First-principles data

C14 GdRu₂ / r²SCAN / lattice parameter along the a axis: 5.269 Å / c: 8.993 Å; vs lab value: a = 5.271, c = 8.904 Å (MgZn2 type)
monoclinic Cs₃Nb₂AsSe₁₁ in No. 9 / r²SCAN / lattice parameter along the a axis: 15.456 Å / unit cell dimension b: 14.137 Å / c: 10.353 Å / beta: 97.60 degrees
CaWO4 in I41/a / r²SCAN0 / lattice parameter along the a axis: 5.222 Å / c: 11.285 Å; vs lab value: a = 5.242, c = 11.372 Å (scheelite, 298 K, X-ray diffraction)
Th3P4-type Nd₃Te₄ / vdW-DF2 / lattice parameter along the a axis: 9.891 Å; vs lab value: a = 9.43 Å (Th3P4 type)